Calculated properties

LDA gives AuCu2Ag5 (Pmm2) (remark: doubtful: it includes the strain energy of another functional's geometry) an energy of mixing from Ag5Cu3 and Ag5Au3 in the Pmm2 structure of -14.28 meV/atom.